Relaxed structures from a DFT study of the gas-phase abstraction SiH3N(CH3)2 + F → SiH2N(CH3)2 + HF

They can include metastable forms and fragments. Learned potentials proposed many of the starting structures.

The products' complex (2 C, 1 F, 9 H, 1 N and 1 Si atoms, doublet), relaxed in ωB97X-D3(BJ):
14
pbc="F F F"
C -0.106 0.05 -1.45
H -0.968 0.659 -1.76
H -0.154 -0.923 -1.971
H 0.811 0.572 -1.766
N -0.107 -0.112 0.006
C 1.022 -0.912 0.486
H 1.022 -1.926 0.048
H 0.981 -1 1.581
H 1.97 -0.416 0.22
Si -1.651 -0.314 0.806
H 0.365 1.44 0.505
H -1.393 -0.196 2.269
H -2.536 0.777 0.31
F 0.744 2.3 0.714
